Calculated properties

According to rev-vdW-DF2, the surface reaction CO2_ads → CO_ads + O_ads on Ru(10-15) with 8.9 × 10¹⁴ cm⁻² of preadsorbed O (simulation cell of 1.35 nm² in the surface plane) (remark: this method missed its lab check on clean surfaces' barriers; the barrier may be too high, as the path starts above the reactants' lowest state; the layer rearranges into a higher form than its reference, and a lower one may exist; the search may have missed a lower arrangement of the layer) has an ETS − EIS, with the adsorbed reactant as initial state of 0.98 eV and a transition-state energy referenced to the vapor-phase reactant of 0.64 eV.
At the r2SCAN+rVV10//rev-vdW-DF2 level, the elementary step TiHBr3* + * → TiBr3* + H* on Al3Ti(110) with Al termination (remark: this method puts whole depositions too far uphill; may include the slab's own magnetism; the program warned about an electronic state) shows a reaction energy with each species adsorbed separately of 0.24 eV.
At the collision theory for hard spheres 5 Å across level, the ligand redistribution In(CH3)3(g) + AlH3(g) → InH(CH3)2(g) + AlH2(CH3)(g) (remark: not checked against measurements; no saddle was found, and the real rate may be far lower) shows a log10 k∞ at 100 °C (upper limit, k∞ in cm³ molecule⁻¹ s⁻¹) of -9.4, a log10 k∞ at 200 °C (upper limit, k∞ in cm³ molecule⁻¹ s⁻¹) of -9.3, a log10 k∞ at 300 °C (upper limit, k∞ in cm³ molecule⁻¹ s⁻¹) of -9.3 and a log10 k∞ at 400 °C (upper limit, k∞ in cm³ molecule⁻¹ s⁻¹) of -9.2.
At the B2GP-PLYP-D3(BJ)//ωB97X-D3(BJ) level, the gas-phase dissociative electron attachment e⁻ + MoSF3 → MoF3 + S⁻ (remark: not checked against measurements) shows a 0 K thermochemical limit for the reaction of 2.03 eV.
According to GGA-PBEsol, randomly placed Co atoms on Si sites in cobalt silicide CoSi [P2_13] (6.2 per 100 lattice sites, i.e. 12% of the Si sublattice, ferromagnetic initialization) has a shortest Si–Si distance of 2.57 angstrom, a smallest separation between any silicon atom and its nearest cobalt neighbour of 2.20 angstrom and a shortest Co–Co distance of 2.30 angstrom.
At the r²SCAN level, an H atom (of a hydroxyl; nearest O at 0.988 and 1.74 Å; its O has Zn at 1.92 Å (which has 4 O), Zn at 2.01 Å (4 O), In at 2.45 Å (6 O)) at interstitial H (charge +1; as a hydroxyl; nearest metals Zn at 2.3 Å, Zn at 2.5 Å, Ga at 2.5 Å, In at 2.9 Å and Ga at 3.0 Å) in amorphous InGaZnO_x (In/Ga/Zn molar ratio 1/1/2) (remark: such values missed their lab check, which had only other elements; a learned potential made the glass) shows a nuclear quadrupole coupling constant C_Q of ²H of 0.224 MHz and an asymmetry ηQ of the quadrupole coupling tensor of 0.03.
According to TASK, an O vacancy with added 2 F near the interface of amorphous Al2O3 on amorphous InGaZn4O7 (1.9 Å into the amorphous Al2O3 from interface 1) (remark: one site in one model; shallow levels aren't counted) has a q for E_VBM ≤ EF ≤ E_CBM in a-InGaZn4O7 of 0.00 e.
According to r²SCAN, layered hexagonal GaN alloyed with La (8.33% of the cation sublattice), flat layers imposed (pinned to the wurtzite polymorph's (0001) surface mesh, biaxial in-plane strain of -3%, cation disorder from a single Ga44La4N48 SQS) (remark: not checked against measurements) has a total energy difference with respect to the wurtzite-phase film of 529.4 meV per formula unit.
At the r2SCAN on r2SCAN+rVV10 geometries level, an unsupported (111) nanosheet comprising 5 cationic layers of c-ZrO2 (Fm-3m) (H2O coverage of 2 per 45 Å² on each side) (remark: the same calculation in r2SCAN+rVV10 missed its lab check; the film left that phase as it relaxed, and what it became depends on the search; the bare film was held to its symmetry) shows a binding energy per adsorbed H2O relative to the pristine film (negative for favorable binding) of -1.502 eV.
At the r2SCAN+rVV10 level, an F atom (bonded to 2 W of the surface) of reacted MoF6 (split into F4Mo (on W) and 2 × F (on W)) on pristine W(110) (coverage = 0.88/nm2) (remark: other products may be lower) shows a min. F-W bond length (to surface) of 2.10 angstrom, a largest F(adsorbate)–W(surface) bond distance of 2.13 angstrom and a height h above the top non-H atom of the adsorbate-free slab of 1.6 angstrom.
According to r2SCAN ΔSCF on r2SCAN+rVV10 geometries, a surface N atom (bonded to Si, and to Mo of the adsorbate; accepting an H bond from N; level with the adsorbate-free surface's top heavy atom) beside the adsorbed product of the step N-MoCl4* + N2H4 → N-MoCl3(NHNH2)* + HCl (earlier: MoCl5 binds at N-H and loses Cl as HCl) on (0001) face of beta-Si3N4 bearing 6.0 NH2 and 6.0 NH species per square nanometre (coverage = 0.67/nm2) (remark: its lab check passed, but had no case like this; the product may have lower forms) has a N 1s BE (vs. E_vac of the adsorbate-free surface, one-point calibration to experiment) of 400.53 eV, a N 1s core-level shift with respect to the substrate line of 0.11 eV, a N 1s CLS in the initial-state approximation, relative to the substrate peak of 0.72 eV and a core-hole screening contribution to the N 1s BE shift relative to the substrate signal of -0.61 eV.
At the r2SCAN+rVV10 level, adsorbed C2H6 on hydroxylated anatase-TiO2(001), 4.7 terminal OH/nm² (associative (non-dissociative) adsorption at 0.78 nm⁻²) (remark: not checked against measurements; the real surface's reconstruction is left out) shows a binding energy to the surface (negative if bound) of -0.27 eV.